Simulation summary

Q: What does HSE06 give for SbCl3 (P63)?
A: The theoretical E_gap is 4.15 eV.